First-principles data

cubic ordered Ga0.75Al0.25P (P-43m), platinum interstitial (Pt_i), atomically ordered alloy by HSE06 hybrid DFT (remark: a lower state may be missing; this method missed its lab check) -> highest stable charge 1 e, lowest stable charge 0.00 e